crystal & case & method & remark & core-level Hf 4f7/2 binding-energy shift (relative to Hf bonded to 4 I in gaseous HfI4) [eV] & initial-state part of the Hf 4f7/2 shift (relative to Hf bonded to 4 I in gaseous HfI4) [eV] & final-state (screening) part of the Hf 4f7/2 shift (relative to Hf bonded to 4 I in gaseous HfI4) [eV] \\
\hline
hydroxylated monoclinic HfO2(-111), with 2.3 terminal OH and 2.3 bridging OH per nm² & Hf atom (in HfI3; bonded to 3 I, and to 3 O of the surface) of the adsorbed product of the step O-H* + HfI4 → O-HfI3* + HI, coverage 0.76 per nm² & r²SCAN ΔSCF on r²SCAN+rVV10 geometries & not checked against measurements; the product may have lower forms; less sure for a transition metal in a compound & -1.63 & -1.00 & -0.63 \\